DFT results

r²SCAN run on SnI2Cl6 (I4/m, No. 87) finished: principal component of the electric field gradient at the iodine nucleus = 193.52 10²¹ V/m², iodine quadrupole asymmetry parameter = 0.08, highest ¹²⁷I nuclear quadrupole resonance (NQR) frequency = 964.5 MHz
r²SCAN, for the best-conducting or the mean polarisation run on InY2 (P63/mmc, No. 194) finished: lowest plasmon resonance energy (max-conductivity or avg. polarization) = 12.77 eV
r²SCAN run on SnCoSc (P63/mmc, No. 194) finished: site magnetic moment (max.) = 1.28 Bohr magnetons, μ_0M_s = 0.00 T, abs((N_↑ − N_↓)/(N_↑ + N_↓)) at EF = 0.0 %
r²SCAN run on CaNa4P6O18 (C2/c, No. 15) finished: magnetization M = 0.0 μB per atom
r²SCAN run on InTaS2 (P-6m2) finished: heat of formation = -1.0 eV per atom
PBEsol run on Ni2YP2 (I4/mmm, No. 139) finished: electron-phonon resistivity at 300 K along the direction of highest conductivity = 12.22 micro-ohm cm, electrical resistivity anisotropy ratio (max/min) = 1.52, 300 K nanowire resistivity for a square cross section 8 nm on a side = 25.2 micro-ohm cm
HSE06 run on AgLi5As2 (Pm, No. 6) finished: volume per atom = 15 Å³ per atom
PBEsol run on LaGeAsO6 (P312, No. 149) finished: crystal density = 5.75 g/cm3
r²SCAN+rVV10 run on Pa3NaO8 (C2/m, No. 12) finished: volume per atom = 13 Å³ per atom
PBEsol run on Ru2FeTi (Fm-3m, No. 225) finished: electron-phonon resistivity at 300 K along the direction of highest conductivity = 23.91 micro-ohm cm, average phonon-limited current spin polarization = -38 %, magnitude of the average transport spin polarization (electron–phonon scattering only) = 38 %, maximum spin polarization of the phonon-limited current over all directions = 38 %
r²SCAN run on Ag3Rb2P2 (P3m1, No. 156) finished: volume per atom = 29 Å³ per atom
the learned potential PET-MAD, at its own relaxed structure and not DFT's run on BiAg2Ba2 (Immm, No. 71) finished: MLIP-relaxed volume = 32.49 Å³ per atom, MLFF-predicted E_form after MLFF relaxation = -0.583 eV per atom, MLIP energy above competing phases (MLIP-relaxed structures) = 117 meV atom⁻¹
PBEsol run on Ti3Mo2Si3N (P63/mcm) finished: mean linear thermal expansion coefficient at 300 K (full QHA, PBEsol) = 6.9 10⁻⁶/K, proportion of the expansion from γ > 0 modes offset by γ < 0 modes at 300 K in PBEsol = 0.0 %
HSE06 run on ZnMg3O4 (Pmn21, No. 31) finished: calculated smallest valence-to-conduction band separation at the same k-point = 4.52 eV
r²SCAN+rVV10 run on LaOs2GeSi (I4mm) finished: crystal density = 11.32 g/cm3, energy above the lowest-energy combination of other phases = 27 meV atom⁻¹, cohesive energy = 6.67 eV per atom, DOS at the Fermi level = 0.46 per eV per atom
HSE06 run on Na3MoO3F3 (R3) finished: calculated energy band gap = 5.6 eV
HSE06+D3 run on Sn2SrP2 (R-3m, No. 166) finished: magnetization M = 0.0 μB per atom
the Bethe-Salpeter equation (on r²SCAN's bands) run on NH4CdCl3 (Pnma) finished: total oscillator strength of the lowest bright exciton = 0.85 per nm³, exciton singlet–triplet splitting = 362.1 meV, first bright exciton's oscillator strength in its most strongly absorbed polarisation = 2.5 per nm³, lowest singlet exciton binding energy from the Bethe–Salpeter equation = 0.768 eV, splitting between the lowest singlet and the lowest bright exciton = 75 meV, energy of the first non-dark singlet exciton relative to the lowest singlet = 0.000 meV
r²SCAN run on PdMo4P5 (P63/mmc, No. 194) finished: crystal density = 7.31 g/cm3, cohesive energy = 4.98 eV per atom, DOS at the Fermi level = 0.297 per eV per atom
PBEsol run on Al3PtIr2Zr3 (P-62m, No. 189) finished: heat of formation = -1.0 eV per atom
r²SCAN run on TaHf2YO8 (P2/c, No. 13) finished: volume per atom = 12 Å³ per atom
r²SCAN+rVV10 run on rock salt rubidium chloride finished: magnetization M = 0.0 μB per atom
r²SCAN+rVV10 run on ZrNaNSe (Pmmn, No. 59) finished: volume per atom = 19 Å³ per atom
PBEsol run on Ir2GeSi (Pmn21, No. 31) finished: volume per atom = 15 Å³ per atom